Computed values

r2SCAN meta-GGA run on Ni8Te (I4/mmm) finished: DOS near E_F (about ±0.2 eV) = 1.138 states/eV per atom, spin polarisation near the Fermi level = -60.40 %, maximum atom-resolved spin moment = 0.588 Bohr magnetons